- 4H-SiC (P63mc), Cl on C's site next to Mg on Si's site, 4H polytype, charge 0, spin 1/2, on the hexagonal site of C and the quasi-cubic site of Si, about C1 symmetry, nucleus: Si with 3 C at 1.83 Å, 1 Cl at 2.47 Å and 3 Si at 2.61 to 2.64 Å, with the most spin: PBEsol on HSE06 geometries (remark: the isotropic part lacks core polarization) isotropic HFCC of ²⁹Si -80.9 MHz, anisotropic ²⁹Si hyperfine constant b (A∥ = a + 2b) -40.0 MHz
- diamond cubic Si (Fd-3m, cubic), Al-Se pair (Al_Si–Se_Si), charge 0, spin 1/2, about C3v symmetry, nucleus: Si with 4 Si at 2.35 to 2.36 Å, 5.81 Å from the atom with the most spin, mean of 6 alike: r²SCAN on HSE06 geometries (remark: probably depends on the cell's size; the isotropic part lacks core polarization) isotropic HFCC of ²⁹Si -18.6 MHz, anisotropic ²⁹Si hyperfine constant b (A∥ = a + 2b) -0.58 MHz